* NaAlSnPbO6 (#146): DFT-LDA mixing enthalpy with respect to R3 NaAlPb2O6 and R3 NaAlSn2O6 -6.640 meV per atom